DFT results

According to PBEsol ΔSCF on r²SCAN+rVV10 geometries, a surface Ru atom (bonded to H, O and 9 Ru; 1.1 Å below the adsorbate-free surface's top heavy atom) beside the adsorbed product of the step RuCp2 → C10H9Ru* + H* (RuCp2 dissociates at a C-H bond of a ring) on Ru(0001), with a quarter layer of O in hcp hollows (2×2) (coverage 0.99 per nm²) (remark: its lab check passed, but had no case like this; the product may have lower forms) has a core-level Ru 3d5/2 binding energy (from the Fermi level, calibrated to one measured line) of 279.97 eV and a core-level Ru 3d5/2 binding-energy shift (relative to the substrate's own line) of -0.02 eV.